r2SCAN meta-GGA predicts that Sr$_2$Ca$_3$Au$_4$ [P2$_1$/c] has a resistivity times mean free path along worst axis of 34.6 ×10⁻¹⁶ Ω m².
r2SCAN meta-GGA gives MgAgAu$_4$Zn$_2$ [R$\bar{3}$m] a resistivity times mean free path along worst axis of 12.2 ×10⁻¹⁶ Ω m².
r2SCAN meta-GGA predicts that CaScNi$_2$P$_2$ [P$\bar{3}$m1] has a resistivity times mean free path along worst axis of 571 ×10⁻¹⁶ Ω m².
r2SCAN meta-GGA predicts that Nb$_4$PtC$_2$ [Cmcm] has a resistivity times mean free path along worst axis of 36.1 ×10⁻¹⁶ Ω m².